r2SCAN shifted to the HSE06 gap with spin–orbit coupling run on trigonal BiHfTaO6 in P-31c finished: ordinary index no at 589 nm (E ⊥ c) = 2.36, real part of the refractive index for E ∥ c at 589 nm = 2.32
DFT-r2SCAN run on CeMgAg in P-62m finished: enthalpy of formation = -0.20 eV per atom
DFT-r2SCAN run on tetragonal Zn5Ga in P4/mmm finished: bare conduction-electron plasma energy Ep = 10.37 eV, smallest principal Drude plasma energy ħω_p = 9.35 eV, energy of the lowest plasmon mode = 12.67 eV, localized surface plasmon resonance quality factor −ε1/ε2 at 633 nm = 2.1, solar absorptance of an opaque sample = 10 %, luminous transmittance T_lum for a 10 nm thin film = 15 %
DFT-r2SCAN run on trigonal AcMgIO6 in P312 finished: mn* parallel to the (001) plane = 0.63 m0, c-axis electron effective mass = 0.56 m0